Simulation summary

With r2SCAN meta-GGA, we obtain for ScP₅ (P2₁/m) a high-frequency dielectric constant of 13.9, an ionic contribution to the dielectric constant of 1.87, a refractive index (RI) of 3.73, a birefringence Δn of 0.206, a sub-bandgap reflectance of 0.333 and an electronic polarizability α_e of 21.8 Å³ per formula unit.